{"compound": "amorphous InGaZnO4 generated with a cooling rate of 3 K/ps", "system": "metal atom (of those within 4 Å) whose 1s level changes most at interstitial H (charge +1)", "method": "DFT-r2SCAN", "remark": "such values missed their lab check, which had only other elements; a learned potential made the glass; some sites include a lasting rearrangement of the glass", "¹¹⁵In NMR quadrupolar coupling magnitude abs(C_Q), averaged over 15 In sites [MHz]": 247, "¹¹⁵In quadrupole coupling e²qQ/h (C_Q), smallest magnitude among 15 sites occupied by In [MHz]": 139, "largest ¹¹⁵In NMR quadrupolar coupling magnitude C_Q among 15 sites where the atom in question is indium [MHz]": 359, "standard deviation (1σ) of the magnitude of the ¹¹⁵In quadrupolar coupling constant C_Q over 15 In sites [MHz]": 63, "mean abs(C_Q) of ¹¹⁵In bonded to 5 O (7 sites) [MHz]": 274, "mean abs(C_Q) of ¹¹⁵In bonded to 6 O (8 sites) [MHz]": 224}